Simulation summary

Sr2La2MgTi3O12 (P21/c)
functional: r2SCAN shifted to the HSE06 gap
static index of refraction (electronic only): 2.19
high-frequency dielectric constant ε∞: 4.78
refractive index at 589 nm: 2.26
birefringence Δn at long wavelengths: 0.059
birefringence at a wavelength of 589 nm: 0.065
Abbe value: 22

La2ThS5 (Pnma)
functional: r2SCAN shifted to the HSE06 gap
static index of refraction (electronic only): 2.63
high-frequency dielectric constant ε∞: 6.92
refractive index at 589 nm: 2.81
birefringence Δn at long wavelengths: 0.030
birefringence at a wavelength of 589 nm: 0.032
lowest photon energy with direct absorption coefficient α_dir ≥ 1 μm⁻¹: 2.94 eV

Rb3DyTa2O8 (P-3m1)
functional: r2SCAN shifted to the HSE06 gap
static index of refraction (electronic only): 1.75
high-frequency dielectric constant ε∞: 3.07
refractive index at 589 nm: 1.78
birefringence Δn at long wavelengths: 0.052
birefringence at a wavelength of 589 nm: 0.055
Abbe value: 45

NaZnSc(SO4)3 (R3c)
functional: r2SCAN shifted to the HSE06 gap
static index of refraction (electronic only): 1.59
high-frequency dielectric constant ε∞: 2.53
refractive index at 589 nm: 1.60
birefringence Δn at long wavelengths: 0.009
birefringence at a wavelength of 589 nm: 0.009
Abbe value: 64

C15H15IN2O4 (Cc)
functional: r2SCAN+rVV10 shifted to the HSE06 gap
static index of refraction (electronic only): 1.86
high-frequency dielectric constant ε∞: 3.46
refractive index at 589 nm: 1.97
birefringence Δn at long wavelengths: 0.448
birefringence at a wavelength of 589 nm: 0.580
Abbe value: 8.8

Ca3BiAs (Pmmn)
functional: r2SCAN+rVV10 shifted to the HSE06 gap
static index of refraction (electronic only): 3.04
high-frequency dielectric constant ε∞: 9.26
refractive index at 589 nm: 4.06
birefringence Δn at long wavelengths: 0.138
birefringence at a wavelength of 589 nm: 0.640
lowest photon energy with direct absorption coefficient α_dir ≥ 1 μm⁻¹: 1.59 eV

K2PbUCl8 (P2/m)
functional: r2SCAN+U shifted to the HSE06 gap
static index of refraction (electronic only): 1.68
high-frequency dielectric constant ε∞: 2.83
refractive index at 589 nm: 1.72
birefringence Δn at long wavelengths: 0.085
birefringence at a wavelength of 589 nm: 0.094
Abbe value: 30

CaLa2HfO6 (P21/c)
functional: r2SCAN shifted to the HSE06 gap
static index of refraction (electronic only): 1.97
high-frequency dielectric constant ε∞: 3.89
refractive index at 589 nm: 2.00
birefringence Δn at long wavelengths: 0.044
birefringence at a wavelength of 589 nm: 0.047
Abbe value: 46

YBeF5 (C2/c)
functional: r2SCAN shifted to the HSE06 gap
static index of refraction (electronic only): 1.37
high-frequency dielectric constant ε∞: 1.88
refractive index at 589 nm: 1.38
birefringence Δn at long wavelengths: 0.014
birefringence at a wavelength of 589 nm: 0.015
Abbe value: 100

PbGe3Br8 (R-3m)
functional: r2SCAN+rVV10 shifted to the HSE06 gap
static index of refraction (electronic only): 2.35
high-frequency dielectric constant ε∞: 5.54
refractive index at 589 nm: 2.50
birefringence Δn at long wavelengths: 0.086
birefringence at a wavelength of 589 nm: 0.102
Abbe value: 13

KEuHgBi (F-43m)
functional: r2SCAN+rVV10 shifted to the HSE06 gap
static index of refraction (electronic only): 4.16
high-frequency dielectric constant ε∞: 17.3
refractive index at 589 nm: 6.31
lowest photon energy with direct absorption coefficient α_dir ≥ 1 μm⁻¹: 1.10 eV
calculated onset–gap separation (E_onset − E_gap): 0.15 eV
lowest photon energy with direct absorption coefficient α_dir ≥ 10 μm⁻¹: 1.12 eV

Fr3NbF7 (Cm)
functional: r2SCAN shifted to the HSE06 gap
static index of refraction (electronic only): 1.54
high-frequency dielectric constant ε∞: 2.37
refractive index at 589 nm: 1.55
birefringence Δn at long wavelengths: 0.010
birefringence at a wavelength of 589 nm: 0.012
lowest photon energy with direct absorption coefficient α_dir ≥ 1 μm⁻¹: 7.36 eV

W3MoTe2Se6 (P-6m2)
functional: r2SCAN+rVV10 shifted to the HSE06 gap
static index of refraction (electronic only): 3.61
high-frequency dielectric constant ε∞: 13.0
refractive index at 589 nm: 4.14
birefringence Δn at long wavelengths: 0.745
birefringence at a wavelength of 589 nm: 1.014
lowest photon energy with direct absorption coefficient α_dir ≥ 1 μm⁻¹: 1.60 eV

alpha-mercury(II) iodide
functional: r2SCAN shifted to the HSE06 gap + spin-orbit coupling
static index of refraction (electronic only): 2.36
high-frequency dielectric constant ε∞: 5.57
refractive index at 589 nm: 2.68
birefringence Δn at long wavelengths: 0.045
birefringence at a wavelength of 589 nm: 0.078
lowest photon energy with direct absorption coefficient α_dir ≥ 1 μm⁻¹: 1.87 eV
experimental value: refractive index 2.45 (at 589 nm, lower of two listed values), size of the birefringence 0.293 (tetragonal, at 589 nm)

C2H3AgN4 (C2/c)
functional: r2SCAN+rVV10 shifted to the HSE06 gap
static index of refraction (electronic only): 1.81
high-frequency dielectric constant ε∞: 3.29
refractive index at 589 nm: 1.84
birefringence Δn at long wavelengths: 0.252
birefringence at a wavelength of 589 nm: 0.265
Abbe value: 38

ZrPtGe (F-43m)
functional: r2SCAN shifted to the HSE06 gap
static index of refraction (electronic only): 3.86
high-frequency dielectric constant ε∞: 14.9
refractive index at 589 nm: 4.68
lowest photon energy with direct absorption coefficient α_dir ≥ 1 μm⁻¹: 2.46 eV
calculated onset–gap separation (E_onset − E_gap): 0.89 eV
lowest photon energy with direct absorption coefficient α_dir ≥ 10 μm⁻¹: 2.55 eV

Al2HfO5 (Cmcm)
functional: r2SCAN shifted to the HSE06 gap
static index of refraction (electronic only): 1.80
high-frequency dielectric constant ε∞: 3.25
refractive index at 589 nm: 1.82
birefringence Δn at long wavelengths: 0.033
birefringence at a wavelength of 589 nm: 0.035
Abbe value: 60

B5H9 (I4mm)
functional: r2SCAN+rVV10 shifted to the HSE06 gap
static index of refraction (electronic only): 1.65
high-frequency dielectric constant ε∞: 2.71
refractive index at 589 nm: 1.67
birefringence Δn at long wavelengths: 0.051
birefringence at a wavelength of 589 nm: 0.055
Abbe value: 46

C2H8Cl6CuNZr (P21/c)
functional: r2SCAN+rVV10 shifted to the HSE06 gap
static index of refraction (electronic only): 1.81
high-frequency dielectric constant ε∞: 3.28
refractive index at 589 nm: 1.86
birefringence Δn at long wavelengths: 0.111
birefringence at a wavelength of 589 nm: 0.150
Abbe value: 20

Ba2Sr2Sb3 (C2/m)
functional: r2SCAN+rVV10 shifted to the HSE06 gap
static index of refraction (electronic only): 2.95
high-frequency dielectric constant ε∞: 8.71
refractive index at 589 nm: 3.60
birefringence Δn at long wavelengths: 0.285
birefringence at a wavelength of 589 nm: 0.145
lowest photon energy with direct absorption coefficient α_dir ≥ 1 μm⁻¹: 1.31 eV

Cs2CaTa6Cl18 (R-3)
functional: r2SCAN shifted to the HSE06 gap
static index of refraction (electronic only): 2.31
high-frequency dielectric constant ε∞: 5.32
refractive index at 589 nm: 3.78
birefringence Δn at long wavelengths: 0.004
birefringence at a wavelength of 589 nm: 0.237
lowest photon energy with direct absorption coefficient α_dir ≥ 1 μm⁻¹: 1.99 eV

Ca2Ta2VO8 (C2/c)
functional: r2SCAN+U shifted to the HSE06 gap
static index of refraction (electronic only): 2.08
high-frequency dielectric constant ε∞: 4.33
refractive index at 589 nm: 2.17
birefringence Δn at long wavelengths: 0.072
birefringence at a wavelength of 589 nm: 0.093
lowest photon energy with direct absorption coefficient α_dir ≥ 1 μm⁻¹: 2.74 eV

ScInSnBr6 (P312)
functional: r2SCAN+rVV10 shifted to the HSE06 gap
static index of refraction (electronic only): 2.14
high-frequency dielectric constant ε∞: 4.59
refractive index at 589 nm: 2.28
birefringence Δn at long wavelengths: 0.080
birefringence at a wavelength of 589 nm: 0.112
Abbe value: 9.6

CsRb2K3Cl6 (C2/m)
functional: r2SCAN+rVV10 shifted to the HSE06 gap
static index of refraction (electronic only): 1.55
high-frequency dielectric constant ε∞: 2.41
refractive index at 589 nm: 1.57
birefringence Δn at long wavelengths: 0.001
birefringence at a wavelength of 589 nm: 0.002
Abbe value: 50